gaseous AlMe2(GeH3) (name: (germyl)dimethylaluminium) was studied in ωB97X-D3(BJ), where its distance from central Al to ligand C equals 1.952 Å, its r(Al-Ge) equals 2.466 Å, its ∠C–Al–C equals 122 ° and its θ(C–Al–Ge) equals 119 °.